DFT results

formula  symmetry  method  remark  enthalpy of mixing ΔH_mix with respect to pure Im-3m molybdenum and Im-3m titanium [meV per atom]
TiMo  Pm-3m  WC  doubtful: it includes the strain energy of another functional's geometry  -105.0